First-principles data

PBEsol on r²SCAN geometries run on Ni₃Si (space group Pm3̄m, No. 221), vacancy-mediated Ta diffusion, Ni sublattice, paired with V_Ni, rich limits at the elemental references or the onset of spontaneous vacancy formation, other compounds not considered (remark: the same calculation in r2SCAN missed its lab check; an upper bound; diffusion in real samples may be far faster) finished: activation energy of diffusion with equilibrium vacancies, Ni-rich = 2.45 eV, activation energy of diffusion with equilibrium vacancies, Si-rich = 1.75 eV
DFT (r2SCAN) run on Mo3Al (space group Pm-3n), In migration by the vacancy mechanism, on Mo's site, paired with a vacancy of Mo, rich limits set by the pure elements or spontaneous vacancies, ignoring other compounds (remark: this method missed its lab check; an upper bound; diffusion in real samples may be far faster) finished: activation energy of diffusion with equilibrium vacancies, Mo-rich = 5.86 eV, activation energy of diffusion with equilibrium vacancies, Al-rich = 5.52 eV
optB86b-vdW on r²SCAN geometries run on OsAl (space group Pm-3m), Ti migration by the vacancy mechanism, starting from Ti on Os's site and a vacancy of Os, whose lowest pair has Ti moved to Al's site, rich limits set by the pure elements or spontaneous vacancies, ignoring other compounds (remark: the same calculation in r2SCAN missed its lab check; an upper bound; diffusion in real samples may be far faster) finished: activation energy of diffusion with equilibrium vacancies, Os-rich = 3.95 eV, activation energy of diffusion with equilibrium vacancies, Al-rich = 3.22 eV
DFT (r2SCAN) run on TiSi2 (space group Fddd), Bi migration by the vacancy mechanism, on Si's site, paired with a vacancy of Si, axes a < b < c, rich limits set by the pure elements or spontaneous vacancies, ignoring other compounds (remark: this method missed its lab check; diffusion in real samples may be far faster) finished: activation energy of diffusion with equilibrium vacancies, Ti-rich = 2.11 eV, activation energy of diffusion with equilibrium vacancies, Si-rich = 2.91 eV